{"compound": "substrate-free HfO2 film with a thickness of 2 cation layers, cut parallel to the (010) plane of the polar Pca21 crystal", "system": "polar axis c, with 2 × (O replaced by 2 F) on each face per 26 Å² cell", "method": "r2SCAN+rVV10", "remark": "not checked against measurements; the film left that phase as it relaxed, and what it became depends on the search", "excess energy per surface area (mean of both faces, relative to the crystal and free HF and H2O at 0 K) [J/m²]": -1.448, "energy relative to the bulk monoclinic (P21/c) phase and free HF and H2O at 0 K [meV per cation]": -1144.9, "energy change from the bare film (per O replaced by 2 F, taking up HF and giving off H2O, negative if favorable) [eV]": -2.990, "magnitude of the difference between its faces' vacuum levels [eV]": 0.00}